Computed values

Q: What does HSE give for ordered Ba2HgAs0.5P1.5 [Cm]?
A: The ΔH_mix relative to Ba2HgAs2 (Cmc21) and Ba2HgP2 (Cmc21) is -2.063 meV per atom.